the aqueous conversion of [Fe(C3H2O4)2(H2O)2]²⁻ (octahedral, quintet, ligand bound by 4 carboxyl O) to [Fe(C3H2O4)2]²⁻ (tetrahedral, quintet, ligand bound by 4 carboxyl O) (balanced by liquid water; ligand, in any protonation state: malonate) was studied in ωB97M-V/SMD//B3LYP-D4 with no outer waters (remark: not checked against measurements), where its standard Gibbs energy change at 25 °C equals 19.7 kJ/mol.
the aqueous conversion of [TeOF(OH)2]⁻ (seesaw, singlet) to [TeF(OH)4]⁻ (square pyramidal, singlet) (balanced by liquid water) was studied in ωB97M-V/SMD//B3LYP-D4 with no outer waters (remark: not checked against measurements), where its standard Gibbs energy change at 25 °C equals 26.2 kJ/mol.
Within ωB97M-V/SMD//B3LYP-D4 with 12 explicit outer waters and a learned potential's vibrations, the aqueous conversion of [Au(SO4)2(H2O)2]⁻ (square planar, singlet, ligand bound by 2 sulfuryl O) to [Au(HSO4)(SO4)(OH)(H2O)]⁻ (square planar, singlet, ligand bound by 2 sulfuryl O, protonated at sulfuryl O) (balanced by liquid water; ligand, in any protonation state: sulfate) (remark: not checked against measurements; unsure by about 10 kJ/mol) is found to have a standard Gibbs energy change at 25 °C of 19.0 kJ/mol.
Within ωB97M-V/SMD//B3LYP-D4 with no outer waters, the aqueous conversion of [Mn(H3SiO4)2(H2O)4] (octahedral, sextet, ligand bound by 2 O, protonated at O ×6) to [Mn(H3SiO4)2(H2O)3] (trigonal bipyramidal, sextet, ligand bound by 2 O, protonated at O ×6) (balanced by liquid water; ligand, in any protonation state: silicate) (remark: not checked against measurements) is found to have a standard Gibbs energy change at 25 °C of 1.2 kJ/mol.
Within PBE0-D3(BJ)/SMD//B3LYP-D4 with no outer waters, the aqueous conversion of [Co(C10H13N2O8)(H2O)]⁻ (distorted octahedral, quartet, ligand bound by 2 amine N and 3 carboxyl O, protonated at carboxyl O) to [Co(C10H13N2O8)]⁻ (octahedral, quartet, ligand bound by 2 amine N and 4 carboxyl O, protonated at carboxyl O) (balanced by liquid water; ligand, in any protonation state: ethylenediaminetetraacetate) (remark: not checked against measurements) is found to have a standard Gibbs energy change at 25 °C of -8.4 kJ/mol.
the aqueous conversion of [Hf(HPO4)(OH)(H2O)4]⁺ (pentagonal bipyramidal, singlet, ligand bound by 2 phosphoryl O, protonated at phosphoryl O) to [Hf(H2PO4)(OH)2(H2O)4]⁺ (pentagonal bipyramidal, singlet, ligand bound by 1 phosphoryl O, protonated at phosphoryl O ×2) (balanced by liquid water; ligand, in any protonation state: phosphate) was studied in ωB97M-V/SMD//B3LYP-D4 with 12 explicit outer waters and a learned potential's vibrations (remark: not checked against measurements; unsure by about 10 kJ/mol), where its standard Gibbs energy change at 25 °C equals 33.0 kJ/mol.
the aqueous conversion of [Ce(C4H4O6)(OH)(H2O)5] (distorted pentagonal bipyramidal, doublet, ligand bound by 1 carboxyl O, protonated at alcohol O ×2) to [Ce(C4H4O6)(OH)(H2O)3] (pentagonal bipyramidal, doublet, ligand bound by 1 alcohol OH and 2 carboxyl O, protonated at alcohol O and coordinated alcohol O) (balanced by liquid water; ligand, in any protonation state: L-tartrate) was studied in r2SCAN-D4/SMD//B3LYP-D4 with no outer waters (remark: not checked against measurements; Ce's f orbital was held fixed, which can move it by several kJ/mol), where its standard Gibbs energy change at 25 °C equals 0.8 kJ/mol.
the aqueous conversion of [Co(C8H4O4)(H2O)5] (octahedral, quartet, ligand bound by 1 carboxyl O) to [Co(C8H4O4)(H2O)4] (octahedral, quartet, ligand bound by 2 carboxyl O) (balanced by liquid water; ligand, in any protonation state: phthalate) was studied in ωB97M-V/SMD//B3LYP-D4 with no outer waters (remark: not checked against measurements), where its standard Gibbs energy change at 25 °C equals 4.7 kJ/mol.